According to SG4, orthorhombic GaAlAsSb (Pmc2_1, No. 26) has a ΘD (elastic) of 294.1 K.
At the DFT (PBEsol) level, Ni4AgGa (Cmmm) shows a ΘD (elastic) of 374.4 K.
According to GFN1-xTB (tight binding), orthorhombic B4N3P (Amm2, No. 38) has a ΘD (elastic) of 1421 K.
According to vdW-DF2, monoclinic PtAuO2 (platinum gold oxide) (P2/m, No. 10) has a ΘD (elastic) of 209.7 K.
At the DFT (PBEsol) level, cubic intermetallic VRe2 (Fd-3m, No. 227) (same cell size and shape as VMn2) (remark: doubtful) shows a ΘD (elastic) of 440.4 K.
According to DFT (PBEsol), orthorhombic CdBe4S3Te2 (Imm2, No. 44) has a ΘD (elastic) of 370.4 K.
At the PET-OMat-S (machine-learned potential) level, rhombohedral MgCd2ZnTe4 (magnesium cadmium zinc telluride) (R3m, No. 160) (R3m ordered phase, 30% dissimilar pairs) shows a ΘD (elastic) of 170.7 K.
According to HISS, tetragonal intermetallic Ni2CuAl (P4/mmm, No. 123) has a ΘD (elastic) of 467.7 K.
At the hybrid DFT (HSE06) level, orthorhombic Lu2ZnGe2 (lutetium zinc germanide) (Immm, No. 71) shows a ΘD (elastic) of 285.0 K.
At the DFT (PBEsol) level, tetragonal intermetallic ZrGaAl2 (P4/mmm, No. 123) shows a ΘD (elastic) of 426.5 K.
At the DFT (PBEsol) level, orthorhombic HgZn4S3Se2 (Imm2, No. 44) shows a ΘD (elastic) of 265.4 K.
According to DFT (r2SCAN), CuScSe2 (P3m1) has a ΘD (elastic) of 296.4 K.
At the PET-MAD-S 1.6 (machine-learned potential) level, CaHgGe (P4/nmm) shows a ΘD (elastic) of 203.0 K.
At the WC level, orthorhombic Cd3STe2 (Imm2, No. 44) shows a ΘD (elastic) of 169.5 K.
At the DFT (PBEsol) level, trigonal BaAgAlF6 (barium silver aluminum fluoride) (P312, No. 149) shows a ΘD (elastic) of 243.1 K.
According to SevenNet-0 (machine-learned potential), monoclinic Si2Ge3C (Cm, No. 8) (remark: doubtful: it relaxed to a cell whose proportions differ from the given one's by over 8%) has a ΘD (elastic) of 332.0 K.
According to DFT (PBEsol), orthorhombic intermetallic RbNa2Bi (Pmmn, No. 59) has a ΘD (elastic) of 130.9 K.
According to DFT (r2SCAN), GaNbO4 (P2/c) has a ΘD (elastic) of 571.4 K.
According to DFT (r2SCAN), cubic intermetallic Co3Ga (Fm-3m, No. 225) has a ΘD (elastic) of 437.0 K.
At the DFT (PBEsol) level, Heusler FeCo2In (Fm-3m, No. 225) shows a ΘD (elastic) of 388.6 K.
According to EAM (force field), Fe3Co6Ni2Pd4 (P1) has a ΘD (elastic) of 334.0 K.
At the hybrid DFT (HSE06) level, triclinic AlSe2 (aluminum selenide) (P1, No. 1) shows a ΘD (elastic) of 202.6 K.
At the DFT (r2SCAN) level, rhombohedral MgCdMn2Te4 (magnesium cadmium manganese telluride) (R3m, No. 160) (remark: not the ground state) shows a ΘD (elastic) of 174.2 K.
At the DFT (r2SCAN) level, Y2LuZn6Al6 (Fmmm) shows a ΘD (elastic) of 408.4 K.
According to HSE12s, Sc2HfIn (P4/mmm) has a ΘD (elastic) of 295.2 K.
According to DFT (r2SCAN), monoclinic Zr2Ta2C3 (zirconium tantalum carbide) (C2/m, No. 12) has a ΘD (elastic) of 507.3 K.
According to DFT (r2SCAN), Ta2Re (I4/mmm) has a ΘD (elastic) of 355.4 K.
At the DFT (PBEsol) level, rhombohedral LiYbTe2 (lithium ytterbium telluride) (R-3m, No. 166) shows a ΘD (elastic) of 207.2 K.
According to DFT (PBEsol), CrV2ZnN (P4/mmm) has a ΘD (elastic) of 468.9 K.
At the DFT (PBEsol) level, orthorhombic Ba3Ga2Ge2 (barium gallium germanide) (Immm, No. 71) (same cell size and shape as Ba3Al2Ge2) shows a ΘD (elastic) of 212.5 K.
According to DFT (PBEsol), TaRhCu2Ni2 (Imm2) has a ΘD (elastic) of 433.7 K.
At the SevenNet-l3i5 (machine-learned potential) level, tetragonal intermetallic CrPt2Cd (P4/mmm, No. 123) shows a ΘD (elastic) of 271.1 K.